DFT results

According to WC, Sn at the Bi position (Sn_Bi) in Cs₃Bi₂ (space group C2/c) (dopant: Sn, 12.5%) has a density of states N(E) averaged over approximately EF ± 0.4 eV of 0.858 states/eV per atom.

According to r²SCAN, InGa5Sb3Bi2As (space group Pmm2) has a density of states N(E) averaged over approximately EF ± 0.4 eV of 0.043 states/eV per atom and an enthalpy of mixing ΔH_mix from the Pmm2 end members InGa₅Sb₃As₃ and InGa₅Sb₃Bi₃ of 6.869 meV/atom.

At the vdW-DF-cx level, Pb at the Co position (Pb_Co) in Ta₂Co (space group I4/mcm) (1 out of 8) shows a density of states N(E) averaged over approximately EF ± 0.4 eV of 0.950 states/eV per atom.

At the SOGGA level, a neutral Pd antisite on the Se site (Pd_Se) in 1T-palladium diselenide (space group P3̄m1) (calculated in a cell of 27 atoms) shows a density of states N(E) averaged over approximately EF ± 0.4 eV of 0.409 states/eV per atom.

At the WC level, P at the O position (P_O) (next to 1 Hf and 2 Nb) in HfNb₂VO₈ (space group Cmmm) (1 out of 16) shows a density of states N(E) averaged over approximately EF ± 0.4 eV of 0.357 states/eV per atom, a DOS spin polarization near EF of 80.41 %, a total magnetic moment per cell of 4.996 μB and a highest spin magnetic moment among all atomic sites of 2.024 μB.

According to HISS, Zn at the Al position (Zn_Al) in Ta₅Al₃C (space group P3̄1m) (1 out of 18) has a density of states N(E) averaged over approximately EF ± 0.4 eV of 0.271 states/eV per atom.

According to PBEsol, Cd at the Li position (Cd_Li) (14-fold site) in Li₃MgAl₄ (space group P4̄m2) (1 out of 12) has a density of states N(E) averaged over approximately EF ± 0.4 eV of 0.329 states/eV per atom.

At the r²SCAN level, Nb at the Ta position (Nb_Ta) (site 2 of 2) in ZrTiTa₂Si₈ (space group Pmm2) (1 out of 8) shows a density of states N(E) averaged over approximately EF ± 0.4 eV of 0.374 states/eV per atom.

According to LDA, Pd at the Cu position (Pd_Cu) (next to 4 Al and 8 Cu) in Cu₅Al₄ (space group I4/mmm) (1 out of 15) has a density of states N(E) averaged over approximately EF ± 0.4 eV of 0.276 states/eV per atom.

At the HSE06 level, a neutral Sb monovacancy (V_Sb) in TaPd₉Sb₂ (space group P4/mmm) (calculated in a cell of 24 atoms) shows a density of states N(E) averaged over approximately EF ± 0.4 eV of 0.305 states/eV per atom.

According to vdW-DF2, Nb substituting for Ta (site 4 of 4) in a sheet of Ta4WSe10 (1 in 8) has a density of states N(E) averaged over approximately EF ± 0.4 eV of 0.495 states/eV per atom.

According to r²SCAN+D3(BJ), a neutral Ti-on-K antisite (site 1 of 2) in K3TiTa2O9 (space group P-3m1) (30-atom cell) has a density of states N(E) averaged over approximately EF ± 0.4 eV of 0.224 states/eV per atom.

According to MS2, Hf2WSi3C6 (space group P3m1) has a density of states N(E) averaged over approximately EF ± 0.4 eV of 0.202 states/eV per atom.

At the HSE06 level, Ti at the In position (Ti_In) in L12 Ag₃In (1 out of 8) shows a density of states N(E) averaged over approximately EF ± 0.4 eV of 0.289 states/eV per atom.

According to SG4, Zn at the Au position (Zn_Au) in Mg₂RhAu (space group P4/mmm) (1 out of 8) has a density of states N(E) averaged over approximately EF ± 0.4 eV of 0.309 states/eV per atom.

According to MS-PBEl, F at the O position (F_O) (site 2 of 2) in Cs₄O₅At (space group I4) (1 out of 15) has a density of states N(E) averaged over approximately EF ± 0.4 eV of 0.196 states/eV per atom.

According to HSE06, a neutral S vacancy (site 4 of 8) in ZrWMo2S8 (space group P3m1) (36-atom cell) has a density of states N(E) averaged over approximately EF ± 0.4 eV of 0.130 states/eV per atom.

At the PBEsol level, a neutral Cu antisite on the Al site (Cu_Al) in Cu₄Al₃ (space group R3̄) (calculated in a cell of 28 atoms) shows a density of states N(E) averaged over approximately EF ± 0.4 eV of 0.190 states/eV per atom.

According to r²SCAN, Ba at the Sr position (Ba_Sr) (18-fold site) in Sr₅InAl₈ (space group R3̄m) (1 out of 20) has a density of states N(E) averaged over approximately EF ± 0.4 eV of 0.420 states/eV per atom.

At the PBEsol level, Li at the Cu position (Li_Cu) (site 2 of 2) in copper(II) orthovanadate (space group P2₁/c) (1 out of 6) (remark: not the ground state) shows a density of states N(E) averaged over approximately EF ± 0.4 eV of 0.270 states/eV per atom, a DOS spin polarization near EF of 6.53 %, a total magnetic moment per cell of 3.964 μB and a highest spin magnetic moment among all atomic sites of 0.538 μB.

According to PBEsol, Ca₂Cu₃Ga (space group P6₃/mmc) has a density of states N(E) averaged over approximately EF ± 0.4 eV of 0.464 states/eV per atom, a VRH shear modulus G of 35.30 GPa, a Hill-averaged Young's modulus of 91.04 GPa, a C11 of 120.0 GPa, a C12 of 48.65 GPa and a C13 of 45.23 GPa.

According to r²SCAN, Sc4AuSe3 (space group P2/c) has a density of states N(E) averaged over approximately EF ± 0.4 eV of 0.526 states/eV per atom.

At the r²SCAN level, Zr3Ti5PN7 (space group P1) (close pair) shows a density of states N(E) averaged over approximately EF ± 0.4 eV of 0.434 states/eV per atom.

At the HISS level, I at the Te position (I_Te) (site 1 of 4) in Hf₃S₂Te₄ (space group P3m1) (1 out of 16) shows a density of states N(E) averaged over approximately EF ± 0.4 eV of 0.167 states/eV per atom.